r2SCAN ΔSCF on HSE06 geometries gives a Si atom (bonded to 4 O at 1.59 to 1.73 Å; 2.4 Å from the defect's centre; 1.5 Å into the amorphous SiO2 from the interface) at interstitial H (charge +1; 1.4 Å into the amorphous SiO2 from the interface) in a stack of SiO₂ on the (001) surface of Si₀.₇₅Ge₀.₂₅ constrained in plane to the silicon lattice (remark: atoms' shifts narrowly missed their lab check; one small model of the interface; the alloy is an ordered stand-in; the frozen core made Si's shifts 12% too large in test molecules) a Si 2p binding energy shift with respect to the same atom without the defect of 1.29 eV.